- ScGaN2 (P4/mmm), -0.8% uniaxial strain along [110]: optB88-vdW mean atomic volume 10.7 Å3/atom
- Al₄In₄P₄Sb₃As (R3m): PBE mean atomic volume 27.3 Å3/atom